When Ti3CrRh2 (Cmmm) is calculated with r2SCAN, the worst-axis ρ_0λ is 29.4 ×10⁻¹⁶ Ω m².